- Sn2PbO4 (P42/mbc, tetragonal): optB86b-vdW (remark: doubtful: it includes the strain energy of another functional's geometry) enthalpy of mixing ΔH_mix from the P42/mbc end members Pb3O4 and Sn3O4 216.0 meV atom⁻¹